DFT results

monoclinic Au2AgNiIn2 (space group C2), +3% biaxial strain parallel to (010)
functional: PET-OMat-S (machine-learned potential)
volume: 19 Å³/atom